With ωB97M-V/SMD//B3LYP-D4 with no outer waters, we obtain for [Fe(H₂O)₆]^2+ + C₃H₄N₂ <=> [Fe(C₃H₄N₂)(H₂O)₅]^2+ + H₂O (aqueous) (ligand, in any protonation state: pyrazole) (remark: this method missed its lab check; the method's mean absolute error on like measurements is 8.1 log units) a log10 of the binding constant at 25 °C of 1.5 and a standard Gibbs energy of reaction at 25 °C of -8.6 kJ/mol. Calculations on the aqueous-phase complex formation equilibrium [La(H₂O)₉]³⁺ + C₂H₃O₂⁻ ⇄ [La(C₂H₃O₂)(H₂O)₈]²⁺ + H₂O (ligand, in any protonation state: acetate) with r²SCAN-D4/SMD//B3LYP-D4 with 12 explicit outer waters (remark: the same calculation in ωB97M-V/SMD missed its lab check; the method's mean absolute error on like measurements is 1.9 log units) yield a log10 of the binding constant at 25 °C of 1.8. Calculations on the aqueous equilibrium [FeCl4]⁻ + Cl⁻ + H2O ⇌ [FeCl5(H2O)]²⁻ with LC-ωPBE-D3(BJ)/SMD//B3LYP-D4 with no outer waters (remark: the same calculation in ωB97M-V/SMD missed its lab check; the method's mean absolute error on like measurements is 8.8 log units) yield a log10 of the binding constant at 25 °C of -8.1. Calculations on the aqueous equilibrium [Cu(H2O)4]⁺ + C4H4NO2⁻ ⇌ [Cu(C4H4NO2)(H2O)] + 3 H2O (ligand, in any protonation state: succinimidate) with ωB97M-V/SMD//B3LYP-D4 with 12 explicit outer waters (remark: this method missed its lab check; the method's mean absolute error on like measurements is 1.8 log units; a structure keeps a stray imaginary mode) yield a log10 of the binding constant at 25 °C of 8.2 and a standard Gibbs energy of reaction at 25 °C of -47.0 kJ/mol.